First-principles data

r2SCAN run on Cs2RbRhF6 (cesium rubidium rhodium fluoride) [R-3], applied [11-20]–[0001] shear of +2.25% (remark: doubtful: this method may have relaxed the cell to another structure than the given one) finished: strain energy Es = 0.770 meV atom⁻¹, shear stress τ = 0.569 GPa
PBEsol run on LiHg2AlSe4 (lithium mercury aluminum selenide) [I-4], (110)-plane biaxial strain: +3%, cell clamped out of plane finished: strain energy Es = 13.64 meV atom⁻¹, mean in-plane normal stress in the tension-positive convention = 2.679 GPa
rev-vdW-DF2 run on orthorhombic silicon(IV) sulfide, -1% axial strain in the [100] direction finished: strain energy Es = 0.068 meV atom⁻¹, uniaxial tensile stress (negative in compression) = -0.050 GPa
r2SCAN run on GaAlNP [R3m], +1% equibiaxial strain in (0001) finished: strain energy Es = 2.183 meV atom⁻¹, mean in-plane normal stress in the tension-positive convention = 2.278 GPa
LDA run on MgTe [R-3m], +0.5% biaxial strain in the (0001) plane finished: strain energy Es = 0.397 meV atom⁻¹, mean in-plane normal stress in the tension-positive convention = 0.406 GPa
PET-MAD-S 1.6 (machine-learned potential) run on zincblende cadmium monosulfide [F-43m], applied [110]–[001] shear of +4.5% finished: strain energy Es = 3.860 meV atom⁻¹, shear stress τ = 1.083 GPa
rVV10 run on CdI2-type nickel(IV) oxide, applied [1-100]–[0001] shear of +2.4% (remark: doubtful: it relaxed to a cell whose proportions differ from the given one's by over 8%) finished: strain energy Es = 0.200 meV atom⁻¹, shear stress τ = 0.258 GPa
r2SCAN run on Rb2PdOSe [Imm2], +5.4% shear strain between [010] and [001] finished: strain energy Es = 1.337 meV atom⁻¹, shear stress τ = 0.327 GPa
PET-OMat-S (machine-learned potential) run on intermetallic Nb5Hf [C2/m], -1.5% axial strain in the [100] direction finished: strain energy Es = 1.191 meV atom⁻¹, uniaxial tensile stress (negative in compression) = -1.377 GPa
HSE06 run on ScZrRuPt [F-43m], +2% biaxial strain in the (001) plane (remark: doubtful) finished: strain energy Es = -2.446 meV atom⁻¹
r2SCAN run on Hf4TaW3Si4 [I-42m], -2.25% biaxial strain in the (001) plane finished: strain energy Es = 23.67 meV atom⁻¹, mean in-plane normal stress in the tension-positive convention = -10.55 GPa
SevenNet-l3i5 (machine-learned potential) run on Ga4N3As [P3m1], (10-10)-plane biaxial strain: +3%, cell clamped out of plane finished: strain energy Es = 16.26 meV atom⁻¹, mean in-plane normal stress in the tension-positive convention = 5.711 GPa
HSE06 run on Cu2HgGeTe2SSe [Cm], +2.4% axial strain in the [001] direction finished: strain energy Es = 3.024 meV atom⁻¹, uniaxial tensile stress (negative in compression) = 1.621 GPa
PET-MAD-S 1.6 (machine-learned potential) run on intermetallic Ir5Pt [Cmmm], +1% equibiaxial strain in (001) finished: strain energy Es = 4.317 meV atom⁻¹, mean in-plane normal stress in the tension-positive convention = 4.744 GPa
PBEsol run on SrPb3S4 [R-3m], -0.5% uniaxial strain along [1-100] finished: strain energy Es = 0.129 meV atom⁻¹, uniaxial tensile stress (negative in compression) = -0.317 GPa
PET-OMat-S (machine-learned potential) run on TaVIr2O8 (tantalum vanadium iridium oxide) [Immm], -1% equibiaxial strain in (001) finished: strain energy Es = 4.113 meV atom⁻¹, mean in-plane normal stress in the tension-positive convention = -5.941 GPa
LDA run on CuAlSnSe4 (copper aluminum tin selenide) [I-4], +2% equibiaxial strain in (001) finished: strain energy Es = 3.156 meV atom⁻¹, mean in-plane normal stress in the tension-positive convention = 1.065 GPa
SCAN+rVV10 run on Ge3S5Se [Cm], +3% equibiaxial strain in (001) finished: strain energy Es = 8.647 meV atom⁻¹, mean in-plane normal stress in the tension-positive convention = 2.114 GPa
PET-OMAD-S (machine-learned potential) run on Ge3Si5 [R3m], +1.6% axial strain along [0001] at fixed cross-section finished: strain energy Es = 2.499 meV atom⁻¹, uniaxial tensile stress (negative in compression) = 2.395 GPa
PBEsol run on alpha-silver gallate, applied [11-20]–[0001] shear of +3% finished: strain energy Es = 0.553 meV atom⁻¹, shear stress τ = 0.499 GPa
PBEsol run on NbRhGe (niobium rhodium germanide) [F-43m], +1.5% axial strain in the [110] direction finished: strain energy Es = 2.414 meV atom⁻¹, uniaxial tensile stress (negative in compression) = 3.185 GPa
PET-OMat-S (machine-learned potential) run on intermetallic CaMgZn2Al [I-4m2], -0.75% equibiaxial strain in (001) finished: strain energy Es = 0.441 meV atom⁻¹, mean in-plane normal stress in the tension-positive convention = -0.459 GPa
PBEsol run on LaTiTaO6 (lanthanum titanium tantalum oxide) [P-31c], -0.5% equibiaxial strain in (0001) finished: strain energy Es = 0.639 meV atom⁻¹, mean in-plane normal stress in the tension-positive convention = -1.541 GPa
PET-OMat-S (machine-learned potential) run on Ba2MgS2Br2 [I4/mmm], +1% equibiaxial strain in (100) finished: strain energy Es = 1.222 meV atom⁻¹, mean in-plane normal stress in the tension-positive convention = 0.641 GPa